Pb2O3 (dilead trioxide) [Pnma], (001) surface, 11.7 Å film by r2SCAN (remark: doubtful: the cells may differ in a second way, such as a distortion that only some of them made, so their differences needn't come from the stated change) -> specific surface energy 0.65 J/m²
HfCu4Zn4 [I4/mmm] by r²SCAN+rVV10+SOC (remark: doubtful: it includes the strain energy of another functional's geometry) -> E_f -0.08 eV per atom
Ti5TaO12 [C2/m], neutral Ti vacancy (site 1 of 3), 36-atom cell, from the pure elements by MACE-MPA-0 (machine-learned potential) -> formation energy 8.37 eV
MgScAg2F7 [Imm2], Br substituting for F (site 1 of 6), 1 in 28 by r²SCAN+D3(BJ)-ATM -> calculated width of the largest electronic gap close to EF 2.221 eV, calculated energy separation between the highest filled and lowest empty states 2.221 eV
NbIr3AlSi [I4/mmm] by GAM -> cell volume per atom 14.0 Å^3/atom
Al2Ag2La [Cmme] by TASK -> D(E) averaged from about 0.4 eV below to about 0.4 eV above EF 0.470 states/eV per atom
WV6Ge [Pm-3], neutral vanadium-on-Ge antisite, 32-atom cell, from the pure elements by SevenNet-l3i5 (machine-learned potential) -> formation energy 1.41 eV
Cu2ScMg, film, in (10-10) orientation,, about 11 Å thick (on the ordered crystal's own axes), with Ag for the outermost Cu by PBEsol -> mean nearest-neighbour (NN) spacing 2.571 Å, vertical height h between the lowest and highest atoms 10.50 Å, nearest-neighbor distance between a substituted site and the rest of the film 2.674 Å
ZnCo3 [P4/mmm], neutral Co-on-Zn antisite, 32-atom cell by PBEsol -> D(E) averaged from about 0.4 eV below to about 0.4 eV above EF 1.089 states/eV per atom, spin polarization around the Fermi energy -60.05 %, total magnetization of the cell 37.25 Bohr magnetons, largest on-site spin moment 1.675 Bohr magnetons
TiMo3W2PtAl [Pm] by r2SCAN -> cell volume per atom 15.5 Å^3/atom
Ga2InTeSe2 [Cm], 2D sheet, 1 layer by r²SCAN+D3(BJ) -> E_f -0.51 eV per atom
Pt3In2 [P63/mmc], Na substituting for In (site 2 of 3), 1 in 16 by HSE06 -> D(E) averaged from about 0.4 eV below to about 0.4 eV above EF 0.221 states/eV per atom
V4CP2N [P-3m1], neutral N vacancy, 32-atom cell, from the pure elements by r2SCAN -> formation energy 1.61 eV
InPd3 [Pm-3m], substitutional Cd impurity at the Pd site, 1 in 24 by r2SCAN -> doped-site bond distance d_avg, averaged over the 12 nearest neighbours 2.856 Å, relative change in volume per atom 0.903 %
K2CdSnS4 [C2], neutral S vacancy (site 1 of 2), 32-atom cell, from the pure elements by r2SCAN -> formation energy 1.91 eV
PtY2Si [Amm2], neutral Pt vacancy, 24-atom cell by GAM -> D(E) averaged from about 0.4 eV below to about 0.4 eV above EF 0.770 states/eV per atom
CrMo4 [I4/m] by r2SCAN -> unit cell dimension a 6.923 Å, unit-cell parameter c 3.098 Å, ρ 9.747 g/cm³, mean nearest-neighbour (NN) spacing 2.660 Å, min. internuclear distance 2.660 Å
SnCuBa [C2/m] by r2SCAN -> cell volume per atom 29.9 Å^3/atom
Li2HfCl6 (lithium hexachlorohafnate), substitutional Se impurity at the Cl site in a sheet, 1 in 24 by PBEsol -> substitution energy E_sub 3.17 eV
MnCr2TiO8 [Cm] by HSE06 (remark: doubtful) -> electron effective mass m* 2.58 m₀
Zn6Hg2SeS7 [P1], middle pair by r²SCAN+SOC (remark: doubtful: it includes the strain energy of another functional's geometry) -> pair interaction energy E_int (negative values indicate attraction) 0.069 eV
ZrGe2N4 [Cc], substitutional In impurity at the Zr site, 16.7% In by HSE06 -> unit cell dimension a 6.472 Å, lattice constant b 9.963 Å, unit-cell parameter c 5.883 Å, doped-site bond distance d_avg, averaged over the 6 nearest neighbours 2.296 Å, relative change in volume per atom 0.937 %
Ru2MgCaO6 [P312] by LDA (remark: not the ground state; doubtful) -> E_f -2.01 eV per atom
SnNiPdZr [F-43m] by PBEsol -> bulk elastic modulus 162 GPa
Mg5Hf3 [P4/mmm], (110) surface, 6.6 Å film by HSEsol (remark: doubtful: it includes the strain energy of another functional's geometry) -> specific surface energy 1.31 J/m²
(100) PdRh2La2 surface [Immm], 6.9 Å film by vdW-DF2 -> D(E) averaged from about 0.2 eV below to about 0.2 eV above EF 0.871 states/eV per atom
AlB6N7 [C2], substitutional In impurity at the B site (site 3 of 3), 1 in 24 by MS1 -> calculated width of the largest electronic gap close to EF 4.369 eV, calculated energy separation between the highest filled and lowest empty states 4.369 eV
(100) TaZrSi surface [P4/nmm], 7.6 Å film by r2SCAN -> specific surface energy 2.57 J/m²
FeBiLa2O6 [R3], neutral interstitial Cu, 30-atom cell, from the pure elements by r2SCAN -> formation energy 2.08 eV
MoP (molybdenum monophosphide) [P3m1], substitutional Lu impurity at the Mo site, 1 in 18 by PBEsol -> substitution energy E_sub 0.02 eV
LiSr2RuO6 [I4/m], (100) surface, 8.2 Å film by SevenNet-l3i5 (machine-learned potential) (remark: doubtful: the cells may differ in a second way, such as a distortion that only some of them made, so their differences needn't come from the stated change) -> specific surface energy 0.62 J/m²
Zn3CoPt4 [Fmmm] by PBEsol+DMFT -> largest paramagnetic-state d-shell local moment at long times 1.884 Bohr magnetons, maximum instantaneous local moment of a d shell 1.992 Bohr magnetons